Calculated properties

Task: estimate the TASK result for ordered TiS₁.₇₅Se₀.₂₅ (space group R3m).
Answer: calculated smallest direct gap 0.260 eV

Task: estimate the DFT-PBEsol result for ordered PbZr₀.₅Ti₀.₅O₃ (space group I4/m).
Answer: calculated smallest direct gap 2.209 eV

Q: What does r2SCAN+rVV10 give for WMoTe4 (space group P-6m2)?
A: The calculated smallest direct gap is 1.001 eV.

Q: What does hybrid DFT (HSE06) give for Ge₂Sc₂S₂Te₃ (space group Cm) (at 1.5 GPa)?
A: The calculated smallest direct gap is 1.126 eV.